Relaxed structures from a DFT study of the reaction Zn-O-H* + TiCl4 → Zn-O-TiCl3* + HCl (next cycle's ligand exchange; following O-H* + ZnMe2 → O-ZnMe* + CH4 and then O-ZnMe* + H2O → O-Zn(OH)* + CH4; the grafted Zn is bonded to one O and one OH of the surface) on α-cristobalite SiO2(101) with 4.9 single silanols per nm²

They can include metastable forms, forms that only their symmetry keeps from distorting, and reference structures, such as a clean host or a free molecule. Many lattices were held, and may come from another functional. Learned potentials proposed many of the starting structures, and made any amorphous part.

A slab (4 Cl, 16 H, 65 O, 32 Si, 1 Ti and 1 Zn atoms), relaxed in r2SCAN+rVV10 with the first 40 atoms held:
119
Lattice="12.8567 0 0 -2.0524 12.6918 0 0 0 25" pbc="T T F"
H 7.08 2.814 6
H 3.353 5.987 6
H -0.375 9.16 6
H 8.755 12.333 6
H 1.73 0.184 6.474
H 10.859 3.357 6.474
H 7.132 6.53 6.474
H 3.405 9.703 6.474
O 5.86 1.102 7.332
O 2.133 4.275 7.332
O 11.262 7.448 7.332
O 7.535 10.621 7.332
Si 6.589 2.542 7.355
Si 2.862 5.715 7.355
Si -0.866 8.888 7.355
Si 8.264 12.061 7.355
Si 2.254 0.294 7.843
O 9.266 0.518 7.774
Si 11.383 3.467 7.843
O 5.539 3.691 7.774
Si 7.656 6.64 7.843
O 1.812 6.864 7.774
Si 3.929 9.813 7.843
O 10.942 10.037 7.774
O 0 2.816 7.898
O 9.129 5.989 7.898
O 5.402 9.162 7.898
O 1.675 12.335 7.898
Si 5.232 0.017 8.345
O 2.383 1.84 8.29
Si 1.505 3.19 8.345
O 11.512 5.013 8.29
Si 10.634 6.363 8.345
O 7.785 8.186 8.29
Si 6.907 9.536 8.345
O 4.058 11.358 8.29
O 7.806 2.577 8.414
O 4.078 5.75 8.414
O 0.351 8.923 8.414
O 9.48 12.096 8.414
Si 9.108 1.721 8.846
Si 5.377 4.894 8.845
O 10.41 2.677 8.87
O 6.683 5.845 8.867
Si 1.652 8.065 8.853
O 2.954 9.022 8.863
Si 10.782 11.235 8.854
O -0.778 12.2 8.865
O 5.227 0.661 9.828
O 1.493 3.839 9.823
O 10.655 6.991 9.832
O 6.95 10.184 9.821
O 8.924 1.145 10.347
O 5.176 4.299 10.333
O 1.477 7.471 10.342
O 10.61 10.638 10.344
Si 4.576 0.423 11.286
Si 0.874 3.651 11.298
Si 10.047 6.791 11.308
O 5.544 8.517 11.268
Si 6.303 9.939 11.273
O 1.734 11.715 11.3
O 0.114 2.222 11.355
O 9.28 5.366 11.364
O 9.017 7.995 11.63
O 5.273 11.15 11.582
O 3.598 1.655 11.665
O -0.138 4.852 11.656
Si 5.738 4.519 11.833
Si 9.457 1.348 11.86
Si 2.017 7.712 11.855
Si -1.716 10.842 11.865
O 7.194 3.841 12
O 3.481 7.053 12.048
O 10.915 0.693 12.074
O -0.263 10.202 12.099
O 5.892 6.081 12.191
O 2.156 9.279 12.187
O -1.599 12.421 12.204
O 9.582 2.903 12.269
O 5.784 0.435 12.376
Si 12.456 1.082 12.373
O 2.093 3.699 12.359
Si 8.706 4.259 12.386
O 11.223 6.85 12.412
Si 5.014 7.433 12.362
O 7.47 9.998 12.392
Si 1.276 10.623 12.438
Si 3.403 2.85 12.738
Si 5.076 12.302 12.687
O 8.408 0.575 12.829
O 4.715 3.771 12.839
Si -0.304 6.001 12.803
O 0.984 6.966 12.845
Si 8.789 9.134 12.761
O 10.069 10.118 12.844
O -0.156 1.696 13.869
O 8.848 4.89 13.882
O 5.161 8.029 13.859
O 1.484 11.206 13.899
O 3.164 2.251 14.25
H 6.054 8.136 14.211
O 8.426 8.46 14.197
O 4.795 11.588 14.151
O -0.464 5.368 14.282
H 2.251 2.004 14.452
H 11.567 4.912 14.47
H 8.958 7.716 14.495
H 12.334 1.209 14.613
H 8.364 4.442 14.59
H 5.473 11.674 14.841
H 4.315 1.508 15.015
Zn 2.867 11.582 15.023
O 4.992 0.91 15.457
Cl 6.628 3.357 16.022
Cl 8.379 0.546 16.431
Ti 6.265 1.253 16.71
Cl 3.668 11.347 17.09
Cl 5.593 1.642 18.749

A slab (4 Cl, 16 H, 65 O, 32 Si, 1 Ti and 1 Zn atoms), relaxed in r2SCAN+rVV10 with the first 40 atoms held:
119
Lattice="12.8567 0 0 -2.0524 12.6918 0 0 0 25" pbc="T T F"
H 7.08 2.814 6
H 3.353 5.987 6
H -0.375 9.16 6
H 8.755 12.333 6
H 1.73 0.184 6.474
H 10.859 3.357 6.474
H 7.132 6.53 6.474
H 3.405 9.703 6.474
O 5.86 1.102 7.332
O 2.133 4.275 7.332
O 11.262 7.448 7.332
O 7.535 10.621 7.332
Si 6.589 2.542 7.355
Si 2.862 5.715 7.355
Si -0.866 8.888 7.355
Si 8.264 12.061 7.355
Si 2.254 0.294 7.843
O 9.266 0.518 7.774
Si 11.383 3.467 7.843
O 5.539 3.691 7.774
Si 7.656 6.64 7.843
O 1.812 6.864 7.774
Si 3.929 9.813 7.843
O 10.942 10.037 7.774
O 0 2.816 7.898
O 9.129 5.989 7.898
O 5.402 9.162 7.898
O 1.675 12.335 7.898
Si 5.232 0.017 8.345
O 2.383 1.84 8.29
Si 1.505 3.19 8.345
O 11.512 5.013 8.29
Si 10.634 6.363 8.345
O 7.785 8.186 8.29
Si 6.907 9.536 8.345
O 4.058 11.358 8.29
O 7.806 2.577 8.414
O 4.078 5.75 8.414
O 0.351 8.923 8.414
O 9.48 12.096 8.414
Si 9.107 1.722 8.843
Si 5.377 4.896 8.849
O 10.409 2.676 8.868
O 6.685 5.843 8.868
Si 1.651 8.069 8.859
O 2.958 9.02 8.863
Si 10.777 11.234 8.854
O -0.777 12.194 8.866
O 5.302 0.621 9.845
O 10.649 6.98 9.836
O 6.95 10.189 9.815
O 1.487 3.776 9.858
O 8.899 1.136 10.33
O 5.15 4.34 10.347
O 10.56 10.637 10.337
O 1.466 7.529 10.369
Si 4.553 0.333 11.235
O 5.545 8.442 11.182
Si 6.278 9.883 11.24
O 1.682 11.647 11.176
Si 0.833 3.572 11.323
O 9.257 5.319 11.325
Si 10.02 6.748 11.302
O 0.006 2.18 11.36
O 3.6 1.593 11.564
O 8.98 7.941 11.63
O 5.202 11.056 11.558
O -0.121 4.817 11.68
Si 9.362 1.322 11.866
Si 5.676 4.515 11.869
Si 1.959 7.76 11.902
Si 11.058 10.829 11.869
O 7.139 3.859 12.012
O 10.805 0.647 12.113
O 3.434 7.129 12.099
O -0.34 10.192 12.077
O -1.694 12.403 12.228
O 9.501 2.871 12.285
O 5.787 6.063 12.316
O 2.065 9.315 12.311
Si 12.343 1.054 12.403
O 2.025 3.517 12.43
Si 8.662 4.252 12.383
O 11.185 6.79 12.416
Si 4.981 7.466 12.36
O 7.417 9.941 12.38
Si 1.175 10.674 12.412
O 5.654 0.264 12.464
Si 3.385 2.716 12.705
Si 5.025 12.168 12.709
O 8.248 0.564 12.761
O 4.645 3.697 12.813
Si -0.33 5.967 12.82
Si 8.736 9.079 12.761
O 10.004 10.075 12.84
O 0.936 6.959 12.856
O 5.186 8.242 13.78
O 1.318 11.446 13.793
O 12.578 1.674 13.893
O 8.819 4.916 13.859
O 3.257 1.891 14.144
H 6.063 8.189 14.19
O 8.358 8.393 14.186
H 4.854 10.446 14.179
O 4.891 11.418 14.158
O -0.486 5.338 14.298
Zn 4.434 0.076 14.444
H 2.346 1.805 14.461
H 11.533 4.916 14.509
H 8.848 7.609 14.455
H 12.084 1.284 14.621
H 8.273 4.503 14.55
O 5.781 0.754 15.513
H 6.131 2.377 15.582
Cl 6.437 3.669 15.705
Cl 9.1 0.169 15.863
Ti 4.903 12.467 16.39
Cl 4.227 10.396 16.855
Cl 6.887 0.698 18.384

A slab (4 Cl, 16 H, 65 O, 32 Si, 1 Ti and 1 Zn atoms), relaxed in r2SCAN+rVV10 with the first 40 atoms held:
119
Lattice="12.8567 0 0 -2.0524 12.6918 0 0 0 25" pbc="T T F"
H 7.08 2.814 6
H 3.353 5.987 6
H -0.375 9.16 6
H 8.755 12.333 6
H 1.73 0.184 6.474
H 10.859 3.357 6.474
H 7.132 6.53 6.474
H 3.405 9.703 6.474
O 5.86 1.102 7.332
O 2.133 4.275 7.332
O 11.262 7.448 7.332
O 7.535 10.621 7.332
Si 6.589 2.542 7.355
Si 2.862 5.715 7.355
Si -0.866 8.888 7.355
Si 8.264 12.061 7.355
Si 2.254 0.294 7.843
O 9.266 0.518 7.774
Si 11.383 3.467 7.843
O 5.539 3.691 7.774
Si 7.656 6.64 7.843
O 1.812 6.864 7.774
Si 3.929 9.813 7.843
O 10.942 10.037 7.774
O 0 2.816 7.898
O 9.129 5.989 7.898
O 5.402 9.162 7.898
O 1.675 12.335 7.898
Si 5.232 0.017 8.345
O 2.383 1.84 8.29
Si 1.505 3.19 8.345
O 11.512 5.013 8.29
Si 10.634 6.363 8.345
O 7.785 8.186 8.29
Si 6.907 9.536 8.345
O 4.058 11.358 8.29
O 7.806 2.577 8.414
O 4.078 5.75 8.414
O 0.351 8.923 8.414
O 9.48 12.096 8.414
Si 9.104 1.72 8.847
Si 5.382 4.896 8.849
O 10.411 2.671 8.868
O 6.683 5.85 8.866
Si 1.65 8.066 8.861
O 2.957 9.017 8.864
Si 10.774 11.237 8.854
O -0.775 12.19 8.869
O 5.262 0.632 9.841
O 1.538 3.789 9.846
O 10.676 7.009 9.82
O 6.942 10.185 9.819
O 8.88 1.147 10.339
O 10.512 10.675 10.343
O 5.21 4.334 10.355
O 1.462 7.504 10.365
O 9.287 5.273 11.206
O 5.512 8.474 11.198
O 1.779 11.616 11.243
Si 4.614 0.328 11.287
O 0.129 2.103 11.303
Si 0.904 3.525 11.302
Si 10.027 6.715 11.261
Si 6.293 9.891 11.259
O 8.968 7.879 11.616
O 5.258 11.076 11.63
O 3.598 1.539 11.658
O -0.118 4.722 11.651
Si 9.413 1.32 11.855
Si 5.724 4.544 11.878
Si 1.942 7.703 11.905
O -0.327 10.157 11.94
Si 11.06 10.794 11.863
O 10.872 0.652 12.009
O 7.193 3.925 12.107
O 3.427 7.091 12.108
O 9.56 2.872 12.277
O 5.813 6.099 12.297
O 2.035 9.247 12.341
O -1.684 12.344 12.336
O 5.78 0.355 12.42
Si 12.399 1.037 12.371
O 2.082 3.535 12.419
Si 8.747 4.266 12.362
O 11.191 6.742 12.382
Si 4.966 7.475 12.361
O 7.456 9.903 12.38
Si 1.164 10.621 12.4
Si 3.439 2.721 12.735
O 8.374 0.549 12.824
O 4.681 3.739 12.819
Si -0.354 5.878 12.766
O 0.925 6.858 12.844
Si 8.754 9.014 12.755
O 10.043 9.986 12.834
Si 5.077 12.222 12.751
O 12.555 1.776 13.818
O 8.966 4.974 13.814
O 5.168 8.219 13.801
O 1.208 11.308 13.815
O 3.318 1.979 14.206
H 9.866 4.931 14.17
O -0.729 5.181 14.191
H 6.064 8.181 14.168
O 8.38 8.306 14.171
H 4.816 10.558 14.239
O 4.918 11.522 14.228
H 8.719 7.416 14.327
H -0.31 4.336 14.391
H 12.465 1.247 14.616
Zn 3.364 -0.001 14.977
H 3.506 2.536 14.987
H 3.924 12.297 15.284
O 5.243 0.057 15.787
Cl 4.675 3.295 16.775
Cl 2.614 0.628 16.959
Cl 7.501 1.489 17.141
Ti 5.326 1.199 17.215
Cl 5.087 0.438 19.252

A slab (4 Cl, 16 H, 65 O, 32 Si, 1 Ti and 1 Zn atoms), relaxed in r2SCAN+rVV10 with the first 40 atoms held:
119
Lattice="12.8567 0 0 -2.0524 12.6918 0 0 0 25" pbc="T T F"
H 7.08 2.814 6
H 3.353 5.987 6
H -0.375 9.16 6
H 8.755 12.333 6
H 1.73 0.184 6.474
H 10.859 3.357 6.474
H 7.132 6.53 6.474
H 3.405 9.703 6.474
O 5.86 1.102 7.332
O 2.133 4.275 7.332
O 11.262 7.448 7.332
O 7.535 10.621 7.332
Si 6.589 2.542 7.355
Si 2.862 5.715 7.355
Si -0.866 8.888 7.355
Si 8.264 12.061 7.355
Si 2.254 0.294 7.843
O 9.266 0.518 7.774
Si 11.383 3.467 7.843
O 5.539 3.691 7.774
Si 7.656 6.64 7.843
O 1.812 6.864 7.774
Si 3.929 9.813 7.843
O 10.942 10.037 7.774
O 0 2.816 7.898
O 9.129 5.989 7.898
O 5.402 9.162 7.898
O 1.675 12.335 7.898
Si 5.232 0.017 8.345
O 2.383 1.84 8.29
Si 1.505 3.19 8.345
O 11.512 5.013 8.29
Si 10.634 6.363 8.345
O 7.785 8.186 8.29
Si 6.907 9.536 8.345
O 4.058 11.358 8.29
O 7.806 2.577 8.414
O 4.078 5.75 8.414
O 0.351 8.923 8.414
O 9.48 12.096 8.414
Si 9.107 1.721 8.854
O 10.409 2.674 8.869
Si 5.373 4.894 8.852
O 6.683 5.841 8.869
Si 1.652 8.066 8.854
O 2.956 9.021 8.863
Si 10.78 11.236 8.858
O -0.775 12.194 8.865
O 5.23 0.655 9.835
O 1.511 3.85 9.811
O 10.664 6.974 9.839
O 6.981 10.173 9.819
O 1.474 7.492 10.35
O 8.909 1.166 10.365
O 5.137 4.34 10.355
O 10.581 10.665 10.354
O 0.104 2.154 11.235
O 5.544 8.442 11.184
Si 6.308 9.867 11.24
Si 4.562 0.388 11.279
Si 0.851 3.593 11.255
O 9.236 5.317 11.296
Si 10.033 6.732 11.302
O 1.737 11.67 11.257
O 5.25 11.059 11.536
O -0.181 4.778 11.616
O 9.006 7.942 11.623
O 3.582 1.599 11.692
Si 9.405 1.344 11.898
Si 5.659 4.507 11.877
Si 1.954 7.718 11.883
Si 11.084 10.856 11.888
O 7.124 3.851 12.022
O 10.881 0.749 12.115
O 3.435 7.103 12.108
O -0.312 10.221 12.1
O 2.043 3.641 12.343
O 5.792 6.059 12.317
O 2.079 9.275 12.269
O -1.659 12.424 12.268
O 5.778 0.376 12.38
Si 12.433 1.116 12.374
O 9.466 2.888 12.364
Si 8.642 4.28 12.384
O 11.185 6.751 12.431
Si 4.98 7.457 12.354
O 7.432 9.918 12.397
Si 1.219 10.646 12.436
Si 5.055 12.193 12.653
O 8.365 0.488 12.821
Si 3.322 2.776 12.782
Si -0.333 5.899 12.789
O 0.916 6.923 12.824
Si 8.77 9.07 12.763
O 10.022 10.085 12.841
O 4.656 3.699 12.863
O -0.24 1.818 13.831
O 8.776 5.04 13.814
O 5.212 8.234 13.78
O 1.419 11.31 13.863
H 4.97 10.46 14.12
O 4.72 11.401 14.081
H 0.655 1.817 14.203
O 2.905 2.19 14.236
O -0.453 5.203 14.24
H 6.105 8.148 14.151
O 8.408 8.358 14.181
H -0.643 4.259 14.275
H 5.684 1.71 14.408
H 8.842 7.518 14.372
H 8.486 4.559 14.6
H 3.587 1.78 14.785
Zn 2.83 11.858 14.871
O 5.392 1.137 15.134
Cl 6.988 3.387 16.004
Ti 6.416 1.34 16.771
Cl 8.404 0.461 16.867
Cl 3.241 11.812 17.087
Cl 5.64 1.962 18.714

A slab (4 Cl, 16 H, 65 O, 32 Si, 1 Ti and 1 Zn atoms), relaxed in r2SCAN+rVV10 with the first 40 atoms held:
119
Lattice="12.8567 0 0 -2.0524 12.6918 0 0 0 25" pbc="T T F"
H 7.08 2.814 6
H 3.353 5.987 6
H -0.375 9.16 6
H 8.755 12.333 6
H 1.73 0.184 6.474
H 10.859 3.357 6.474
H 7.132 6.53 6.474
H 3.405 9.703 6.474
O 5.86 1.102 7.332
O 2.133 4.275 7.332
O 11.262 7.448 7.332
O 7.535 10.621 7.332
Si 6.589 2.542 7.355
Si 2.862 5.715 7.355
Si -0.866 8.888 7.355
Si 8.264 12.061 7.355
Si 2.254 0.294 7.843
O 9.266 0.518 7.774
Si 11.383 3.467 7.843
O 5.539 3.691 7.774
Si 7.656 6.64 7.843
O 1.812 6.864 7.774
Si 3.929 9.813 7.843
O 10.942 10.037 7.774
O 0 2.816 7.898
O 9.129 5.989 7.898
O 5.402 9.162 7.898
O 1.675 12.335 7.898
Si 5.232 0.017 8.345
O 2.383 1.84 8.29
Si 1.505 3.19 8.345
O 11.512 5.013 8.29
Si 10.634 6.363 8.345
O 7.785 8.186 8.29
Si 6.907 9.536 8.345
O 4.058 11.358 8.29
O 7.806 2.577 8.414
O 4.078 5.75 8.414
O 0.351 8.923 8.414
O 9.48 12.096 8.414
Si 9.107 1.72 8.854
O 10.409 2.675 8.868
Si 5.378 4.895 8.857
O 6.682 5.848 8.866
Si 1.65 8.066 8.856
O 2.955 9.019 8.864
Si 10.78 11.236 8.857
O -0.775 12.195 8.865
O 5.219 0.651 9.836
O 1.515 3.844 9.815
O 10.654 7.011 9.82
O 6.964 10.176 9.819
O 8.916 1.154 10.36
O 5.195 4.345 10.37
O 1.455 7.489 10.352
O 10.58 10.658 10.351
O 0.077 2.166 11.238
O 9.202 5.335 11.221
O 5.471 8.497 11.194
Si 6.271 9.903 11.238
Si 4.545 0.406 11.284
Si 0.835 3.598 11.251
Si 9.976 6.762 11.258
O 1.719 11.687 11.282
O 5.241 11.119 11.528
O -0.195 4.796 11.582
O 8.947 7.962 11.588
O 3.57 1.632 11.673
Si 9.402 1.362 11.893
Si 5.666 4.555 11.909
Si 1.916 7.713 11.892
Si 11.066 10.855 11.888
O 10.87 0.759 12.145
O 3.395 7.102 12.132
O -0.331 10.228 12.125
O 7.137 3.949 12.166
O 9.489 2.921 12.294
O 5.768 6.117 12.313
O 2.04 9.268 12.275
O -1.676 12.425 12.256
O 5.759 0.416 12.387
Si 12.425 1.121 12.381
O 2.01 3.652 12.36
Si 8.691 4.321 12.388
O 11.132 6.792 12.388
Si 4.933 7.498 12.364
O 7.397 9.942 12.396
Si 1.203 10.654 12.456
Si -0.408 5.918 12.738
Si 8.728 9.08 12.747
Si 5.039 12.237 12.662
O 8.344 0.541 12.825
Si 3.313 2.8 12.776
O 0.873 6.9 12.828
O 9.991 10.082 12.828
O 4.629 3.744 12.856
O -0.196 1.81 13.837
O 8.945 5.044 13.824
O 5.162 8.272 13.792
O 1.423 11.297 13.886
H 4.976 10.496 14.12
O 4.711 11.432 14.082
H 0.698 1.734 14.204
O 2.915 2.196 14.228
H 9.845 4.975 14.177
O -0.773 5.193 14.15
H 6.048 8.172 14.173
O 8.367 8.352 14.157
H -0.355 4.346 14.347
H 8.743 7.479 14.322
H 5.686 1.677 14.427
H 3.613 1.796 14.77
Zn 2.816 11.842 14.93
O 5.36 1.125 15.154
Cl 7.036 3.322 15.981
Ti 6.347 1.383 16.814
Cl 8.293 0.438 17.114
Cl 3.151 11.812 17.137
Cl 5.41 2.081 18.658

A slab (4 Cl, 16 H, 65 O, 32 Si, 1 Ti and 1 Zn atoms), relaxed in r2SCAN+rVV10 with the first 40 atoms held:
119
Lattice="12.8567 0 0 -2.0524 12.6918 0 0 0 25" pbc="T T F"
H 7.08 2.814 6
H 3.353 5.987 6
H -0.375 9.16 6
H 8.755 12.333 6
H 1.73 0.184 6.474
H 10.859 3.357 6.474
H 7.132 6.53 6.474
H 3.405 9.703 6.474
O 5.86 1.102 7.332
O 2.133 4.275 7.332
O 11.262 7.448 7.332
O 7.535 10.621 7.332
Si 6.589 2.542 7.355
Si 2.862 5.715 7.355
Si -0.866 8.888 7.355
Si 8.264 12.061 7.355
Si 2.254 0.294 7.843
O 9.266 0.518 7.774
Si 11.383 3.467 7.843
O 5.539 3.691 7.774
Si 7.656 6.64 7.843
O 1.812 6.864 7.774
Si 3.929 9.813 7.843
O 10.942 10.037 7.774
O 0 2.816 7.898
O 9.129 5.989 7.898
O 5.402 9.162 7.898
O 1.675 12.335 7.898
Si 5.232 0.017 8.345
O 2.383 1.84 8.29
Si 1.505 3.19 8.345
O 11.512 5.013 8.29
Si 10.634 6.363 8.345
O 7.785 8.186 8.29
Si 6.907 9.536 8.345
O 4.058 11.358 8.29
O 7.806 2.577 8.414
O 4.078 5.75 8.414
O 0.351 8.923 8.414
O 9.48 12.096 8.414
Si 9.104 1.719 8.847
Si 5.382 4.896 8.85
O 10.411 2.671 8.868
O 6.683 5.851 8.866
Si 1.65 8.066 8.86
O 2.956 9.018 8.864
Si 10.774 11.237 8.853
O -0.775 12.19 8.869
O 5.263 0.635 9.839
O 1.534 3.79 9.846
O 10.674 7.008 9.821
O 6.938 10.188 9.819
O 8.883 1.141 10.338
O 10.508 10.672 10.34
O 5.214 4.331 10.356
O 1.465 7.497 10.362
O 9.292 5.273 11.212
O 5.522 8.47 11.201
O 1.783 11.615 11.237
Si 4.616 0.329 11.285
O 0.129 2.105 11.308
Si 0.903 3.527 11.304
Si 10.029 6.715 11.264
Si 6.295 9.891 11.262
O 8.971 7.878 11.624
O 5.256 11.07 11.641
O 3.596 1.537 11.654
O -0.116 4.724 11.658
Si 9.418 1.314 11.853
Si 5.73 4.539 11.878
Si 1.95 7.698 11.901
O -0.323 10.149 11.922
Si 11.065 10.79 11.856
O 10.877 0.645 12.009
O 7.199 3.919 12.108
O 3.434 7.087 12.105
O 9.567 2.866 12.269
O 5.819 6.093 12.298
O 2.044 9.245 12.329
O -1.674 12.34 12.327
O 5.781 0.36 12.417
Si 12.404 1.031 12.372
O 2.087 3.54 12.416
Si 8.754 4.259 12.365
O 11.196 6.746 12.383
Si 4.974 7.47 12.362
O 7.463 9.909 12.377
Si 1.167 10.614 12.387
Si 3.44 2.72 12.731
O 8.377 0.545 12.824
O 4.687 3.732 12.818
Si -0.349 5.883 12.769
O 0.933 6.859 12.844
Si 8.759 9.02 12.756
O 10.052 9.986 12.834
Si 5.075 12.223 12.755
O 12.563 1.758 13.824
O 8.976 4.955 13.82
O 5.174 8.211 13.804
O 1.203 11.292 13.806
O 3.311 1.976 14.2
H 9.88 4.92 14.168
O -0.728 5.2 14.2
H 6.071 8.177 14.169
O 8.376 8.328 14.179
O 4.903 11.537 14.238
H 4.811 10.573 14.255
H -0.275 4.384 14.438
H 8.75 7.46 14.371
H 12.48 1.223 14.618
H 3.496 2.528 14.985
Zn 1.259 12.686 14.953
H 3.878 12.303 15.286
O 5.19 0.052 15.788
Cl 4.607 3.277 16.803
Cl 2.532 0.612 16.925
Ti 5.25 1.175 17.23
Cl 7.425 1.467 17.202
Cl 4.974 0.382 19.25

A slab (16 H, 65 O, 32 Si and 1 Zn atoms), relaxed in r2SCAN+rVV10 with the first 40 atoms held:
114
Lattice="12.8567 0 0 -2.0524 12.6918 0 0 0 25" pbc="T T F"
H 7.08 2.814 6
H 3.353 5.987 6
H -0.375 9.16 6
H 8.755 12.333 6
H 1.73 0.184 6.474
H 10.859 3.357 6.474
H 7.132 6.53 6.474
H 3.405 9.703 6.474
O 5.86 1.102 7.332
O 2.133 4.275 7.332
O 11.262 7.448 7.332
O 7.535 10.621 7.332
Si 6.589 2.542 7.355
Si 2.862 5.715 7.355
Si -0.866 8.888 7.355
Si 8.264 12.061 7.355
Si 2.254 0.294 7.843
O 9.266 0.518 7.774
Si 11.383 3.467 7.843
O 5.539 3.691 7.774
Si 7.656 6.64 7.843
O 1.812 6.864 7.774
Si 3.929 9.813 7.843
O 10.942 10.037 7.774
O 0 2.816 7.898
O 9.129 5.989 7.898
O 5.402 9.162 7.898
O 1.675 12.335 7.898
Si 5.232 0.017 8.345
O 2.383 1.84 8.29
Si 1.505 3.19 8.345
O 11.512 5.013 8.29
Si 10.634 6.363 8.345
O 7.785 8.186 8.29
Si 6.907 9.536 8.345
O 4.058 11.358 8.29
O 7.806 2.577 8.414
O 4.078 5.75 8.414
O 0.351 8.923 8.414
O 9.48 12.096 8.414
Si 5.376 4.894 8.849
Si 9.104 1.719 8.851
O 10.409 2.673 8.87
O 6.685 5.843 8.868
Si 1.653 8.067 8.854
O 2.957 9.021 8.863
Si 10.78 11.236 8.852
O -0.778 12.198 8.866
O 5.264 0.659 9.827
O 1.491 3.815 9.834
O 10.661 6.981 9.836
O 6.964 10.193 9.813
O 8.894 1.141 10.347
O 5.155 4.334 10.349
O 10.586 10.639 10.34
O 1.479 7.499 10.354
O 5.559 8.47 11.192
Si 6.299 9.908 11.247
O 1.72 11.712 11.239
Si 4.582 0.411 11.265
Si 0.869 3.622 11.31
O 9.286 5.32 11.337
Si 10.044 6.754 11.305
O 0.065 2.214 11.363
O 3.615 1.653 11.619
O 9.001 7.947 11.628
O 5.244 11.086 11.574
O -0.123 4.844 11.662
Si 9.39 1.302 11.877
Si 5.688 4.521 11.864
Si 1.991 7.755 11.875
Si -1.75 10.837 11.863
O 7.155 3.863 12.01
O 10.863 0.672 12.073
O 3.461 7.114 12.09
O -0.288 10.212 12.08
O 2.121 9.316 12.233
O -1.651 12.412 12.222
O 9.506 2.856 12.313
O 5.832 6.076 12.281
Si 5.006 7.466 12.347
O 5.753 0.384 12.402
Si 12.399 1.073 12.376
O 2.075 3.638 12.384
Si 8.679 4.243 12.373
O 11.206 6.811 12.422
O 7.451 9.949 12.382
Si 1.239 10.672 12.417
Si 5.029 12.2 12.727
O 8.351 0.501 12.828
Si 3.388 2.78 12.762
Si -0.301 5.99 12.807
Si 8.774 9.094 12.751
O 10.049 10.083 12.834
O 4.68 3.743 12.859
O 0.96 6.988 12.85
O 5.217 8.204 13.791
O -0.234 1.689 13.876
O 8.839 4.924 13.852
O 1.413 11.323 13.851
H 6.119 8.181 14.144
O 4.699 11.446 14.139
O 3.154 2.073 14.213
O 8.41 8.412 14.186
H 4.799 10.483 14.154
O -0.435 5.357 14.29
H 2.222 1.939 14.429
H 11.661 4.793 14.453
H 8.929 7.646 14.453
H 12.328 1.145 14.613
H 8.416 4.466 14.585
Zn 2.559 12.423 14.703
O 5.477 0.842 15.788
H 4.931 1.626 15.906

A slab (3 Cl, 15 H, 65 O, 32 Si, 1 Ti and 1 Zn atoms), relaxed in r2SCAN+rVV10 with the first 40 atoms held:
117
Lattice="12.8567 0 0 -2.0524 12.6918 0 0 0 25" pbc="T T F"
H 7.08 2.814 6
H 3.353 5.987 6
H -0.375 9.16 6
H 8.755 12.333 6
H 1.73 0.184 6.474
H 10.859 3.357 6.474
H 7.132 6.53 6.474
H 3.405 9.703 6.474
O 5.86 1.102 7.332
O 2.133 4.275 7.332
O 11.262 7.448 7.332
O 7.535 10.621 7.332
Si 6.589 2.542 7.355
Si 2.862 5.715 7.355
Si -0.866 8.888 7.355
Si 8.264 12.061 7.355
Si 2.254 0.294 7.843
O 9.266 0.518 7.774
Si 11.383 3.467 7.843
O 5.539 3.691 7.774
Si 7.656 6.64 7.843
O 1.812 6.864 7.774
Si 3.929 9.813 7.843
O 10.942 10.037 7.774
O 0 2.816 7.898
O 9.129 5.989 7.898
O 5.402 9.162 7.898
O 1.675 12.335 7.898
Si 5.232 0.017 8.345
O 2.383 1.84 8.29
Si 1.505 3.19 8.345
O 11.512 5.013 8.29
Si 10.634 6.363 8.345
O 7.785 8.186 8.29
Si 6.907 9.536 8.345
O 4.058 11.358 8.29
O 7.806 2.577 8.414
O 4.078 5.75 8.414
O 0.351 8.923 8.414
O 9.48 12.096 8.414
Si 9.104 1.719 8.846
O 10.411 2.67 8.869
Si 5.381 4.893 8.852
O 6.682 5.848 8.867
Si 1.65 8.066 8.859
O 2.957 9.017 8.865
Si 10.775 11.24 8.851
O -0.773 12.19 8.869
O 5.268 0.645 9.833
O 1.521 3.813 9.836
O 10.68 7.006 9.821
O 6.932 10.171 9.827
O 8.885 1.133 10.332
O 5.21 4.305 10.351
O 1.457 7.504 10.362
O 10.523 10.698 10.351
O 9.317 5.249 11.205
O 1.858 11.561 11.21
Si 4.669 0.292 11.288
O 0.22 2.05 11.276
Si 0.919 3.513 11.3
Si 10.048 6.694 11.267
O 5.577 8.44 11.253
Si 6.318 9.88 11.289
O 8.994 7.856 11.639
O 3.601 1.455 11.692
O -0.127 4.664 11.714
O 5.278 11.052 11.672
Si 9.441 1.285 11.84
Si 5.751 4.484 11.869
Si 1.975 7.662 11.893
O -0.287 10.154 11.91
Si 11.095 10.785 11.861
O 10.914 0.619 11.954
O 7.229 3.874 12.071
O 3.457 7.046 12.051
Si 12.425 1.021 12.344
O 9.606 2.838 12.262
Si 8.779 4.224 12.348
O 5.827 6.032 12.3
O 5.832 0.344 12.404
O 2.137 3.55 12.374
O 11.221 6.718 12.376
Si 4.991 7.417 12.374
O 2.063 9.202 12.364
O 7.513 9.907 12.377
Si 1.216 10.584 12.358
O -1.623 12.331 12.378
Si 3.45 2.684 12.712
O 8.432 0.516 12.829
O 4.735 3.638 12.817
Si -0.334 5.86 12.797
O 0.971 6.808 12.836
Si 8.793 9.006 12.767
O 10.098 9.966 12.835
Si 5.113 12.202 12.809
O 12.564 1.768 13.78
O 8.981 4.919 13.808
O 5.109 8.089 13.846
O 1.277 11.317 13.772
O 3.174 1.951 14.185
H 9.874 4.872 14.179
H 5.997 8.213 14.207
O 8.436 8.32 14.195
O -0.728 5.262 14.255
H 8.758 7.424 14.349
O 5.004 11.584 14.295
H 4.412 10.837 14.429
Zn 2.516 0.036 14.521
H 11.981 1.511 14.511
H -0.112 4.682 14.721
H 2.763 2.527 14.864
O 1.517 0.469 16.018
Cl 1.474 3.614 16.303
Cl 11.379 1.433 16.698
Ti 0.725 1.59 17.005
Cl 1.268 1.265 19.103
